bcc In, uniaxial ε_[111] = +2%, ε⊥ = 0 by revPBE+SOC => density of states within about 0.2 eV of the Fermi energy 0.477 states/eV per atom, ⟨vF⟩ 14.20 10⁵ m/s
CuZnO2 (P-6m2) by PBE+U => density of states within about 0.2 eV of the Fermi energy 0.472 states/eV per atom, ⟨vF⟩ 2.973 10⁵ m/s
Ba2InBi (Amm2) by DFT (LDA) => density of states within about 0.2 eV of the Fermi energy 0.646 states/eV per atom, ⟨vF⟩ 3.080 10⁵ m/s
Li3Ga2 (R-3m), on the lattice of Li3Al2 by DFT (PBE) => density of states within about 0.2 eV of the Fermi energy 0.200 states/eV per atom
In2PI (R-3m), pressurized to 4.5 GPa by DFT (PBEsol) => density of states within about 0.2 eV of the Fermi energy 0.439 states/eV per atom, ⟨vF⟩ 7.174 10⁵ m/s
Hf2Zr2TiN5 (R-3m), +0.5% (0001) biaxial strain by DFT (PBEsol) => density of states within about 0.2 eV of the Fermi energy 0.370 states/eV per atom, elastic strain energy 0.824 meV per atom, average in-plane stress (σxx + σyy)/2 (tensile > 0) 2.401 GPa
Sr2TiMoTe6 (P-3m1) by DFT (PBE) => density of states within about 0.2 eV of the Fermi energy 0.735 states/eV per atom
fluorite-type NiSi2 by DFT (PBE) => density of states within about 0.2 eV of the Fermi energy 0.304 states/eV per atom, ⟨vF⟩ 6.867 10⁵ m/s, Hill shear modulus 47.37 GPa, Young's modulus (Voigt–Reuss–Hill average) 128.1 GPa, elastic stiffness c11 179.6 GPa, elastic stiffness c12 126.3 GPa
NiCu3 (R-3m) by DFT (LDA) => density of states within about 0.2 eV of the Fermi energy 0.484 states/eV per atom, ⟨vF⟩ 5.699 10⁵ m/s
V2GeO (Cmmm) by DFT (PBE) => density of states within about 0.2 eV of the Fermi energy 0.719 states/eV per atom
PtPdCl8 (Imm2) by RPBE => density of states within about 0.2 eV of the Fermi energy 0.768 states/eV per atom, Hill shear modulus 8.21 GPa, Young's modulus (Voigt–Reuss–Hill average) 21.90 GPa, Poisson's ratio from the Hill-averaged bulk and shear moduli 0.333, longitudinal sound velocity vl (polycrystalline) 2.910 km s⁻¹, isotropic aggregate VS 1.455 km s⁻¹
CrVBi2 (P-3m1) by DFT (PBEsol) => density of states within about 0.2 eV of the Fermi energy 0.920 states/eV per atom, spin polarization near the Fermi level 57.18 %, maximum local spin moment 2.981 Bohr magnetons
AuO2 (Fmmm), started as Fmmm (form 1) by r2SCAN+rVV10 => density of states within about 0.2 eV of the Fermi energy 0.755 states/eV per atom, ⟨vF⟩ 2.533 10⁵ m/s
Zr2CSn MAX phase, +0.75% (0001) biaxial strain by DFT (PBEsol) => density of states within about 0.2 eV of the Fermi energy 0.390 states/eV per atom, elastic strain energy 1.334 meV per atom, average in-plane stress (σxx + σyy)/2 (tensile > 0) 1.798 GPa
Si3GeSn2 (Imm2), +2% biaxial strain in the (001) plane by DFT (PBE) (remark: doubtful) => density of states within about 0.2 eV of the Fermi energy 0.083 states/eV per atom
Zr2AlC MAX phase (P6_3/mmc), uniaxially strained by +0.5% along [0001] by WC => density of states within about 0.2 eV of the Fermi energy 0.345 states/eV per atom
Na6ZnGa2 (C2/m) by RPBE => density of states within about 0.2 eV of the Fermi energy 0.385 states/eV per atom
InAlPBr (P4mm) by DFT (LDA) => density of states within about 0.2 eV of the Fermi energy 0.385 states/eV per atom, ⟨vF⟩ 4.547 10⁵ m/s
PbSiN2 (P-6m2) by LDA (VWN) => density of states within about 0.2 eV of the Fermi energy 0.608 states/eV per atom, ⟨vF⟩ 4.416 10⁵ m/s
RuCuAl4 (Cmmm) by DFT (PBE) => density of states within about 0.2 eV of the Fermi energy 0.315 states/eV per atom
Si2CGe (P3m1), uniaxially strained by -2.4% along [0001] by WC => density of states within about 0.2 eV of the Fermi energy 0.204 states/eV per atom, ⟨vF⟩ 4.597 10⁵ m/s
GaBi (R-3m) by DFT (r2SCAN) => density of states within about 0.2 eV of the Fermi energy 0.533 states/eV per atom
Fe3NiP4 (Pm), +1.5% uniaxial strain along [100] by revTPSS => density of states within about 0.2 eV of the Fermi energy 0.367 states/eV per atom, elastic strain energy 2.924 meV per atom, uniaxial stress (+ tensile, − compressive) 5.562 GPa
Sr2TiReO6 (Fm-3m) by WC => density of states within about 0.2 eV of the Fermi energy 0.412 states/eV per atom, maximum local spin moment 0.000 Bohr magnetons